NaRhAs in #14 was studied in PBEsol, where its bulk modulus (K) equals 68 GPa, its modulus of rigidity (G) equals 31 GPa and its Young's modulus E equals 81 GPa.

Within r2SCAN+rVV10, Au₅S₂Br in #67 is found to have a bulk modulus (K) of 38 GPa, a modulus of rigidity (G) of 6 GPa and a Young's modulus E of 17 GPa.

Within r2SCAN, Sc₂Pt₃Zn in #123 is found to have a bulk modulus (K) of 162 GPa, a modulus of rigidity (G) of 54 GPa and a Young's modulus E of 146 GPa.

Within r2SCAN, CaBe2N2 in I4/mcm is found to have a bulk modulus (K) of 121 GPa, a modulus of rigidity (G) of 70 GPa and a Young's modulus E of 176 GPa.

Within r2SCAN, Sr₂BeN₂ in #139 is found to have a bulk modulus (K) of 77 GPa, a modulus of rigidity (G) of 31 GPa and a Young's modulus E of 81 GPa.

CoPtF₆ in #148 was studied in r2SCAN, where its bulk modulus (K) equals 43 GPa, its modulus of rigidity (G) equals 28 GPa and its Young's modulus E equals 69 GPa.

PtGaAl in #129 was studied in r2SCAN, where its bulk modulus (K) equals 138 GPa, its modulus of rigidity (G) equals 32 GPa and its Young's modulus E equals 90 GPa.

Within r2SCAN+rVV10, NaLuTe₂ in #164 is found to have a bulk modulus (K) of 35 GPa, a modulus of rigidity (G) of 23 GPa and a Young's modulus E of 57 GPa.

La₂Ti₃O₉ in #123 was studied in r2SCAN+U, where its bulk modulus (K) equals 193 GPa, its modulus of rigidity (G) equals 82 GPa and its Young's modulus E equals 215 GPa.

Within r2SCAN, LaNiPt₄ in #187 is found to have a bulk modulus (K) of 188 GPa, a modulus of rigidity (G) of 70 GPa and a Young's modulus E of 188 GPa.

Within r2SCAN+rVV10, Ti₄Ni₂Tl in #139 is found to have a bulk modulus (K) of 133 GPa, a modulus of rigidity (G) of 55 GPa and a Young's modulus E of 144 GPa.

Within r2SCAN, LiRh₂Al in #225 is found to have a bulk modulus (K) of 165 GPa, a modulus of rigidity (G) of 77 GPa and a Young's modulus E of 200 GPa.

Within r2SCAN, Sc₃AlO₆ in #148 is found to have a bulk modulus (K) of 194 GPa, a modulus of rigidity (G) of 95 GPa and a Young's modulus E of 246 GPa.

Within r2SCAN+rVV10, Sr₂BrCl₃ in #224 is found to have a bulk modulus (K) of 38 GPa, a modulus of rigidity (G) of 13 GPa and a Young's modulus E of 35 GPa.

Measurements on Si (Fd-3m) find a bulk modulus of 99 GPa (experimental reference value) and a shear modulus of 64.1 GPa. Measurements on Si (phase not stated) find a Young's modulus of 160 GPa (polycrystal, microscale structure). Si in #178 was studied in r2SCAN, where its bulk modulus (K) equals 86 GPa, its modulus of rigidity (G) equals 50 GPa and its Young's modulus E equals 127 GPa.

Within r2SCAN, Cs₃AgTeSe in #161 is found to have a bulk modulus (K) of 13 GPa, a modulus of rigidity (G) of 4 GPa and a Young's modulus E of 10 GPa.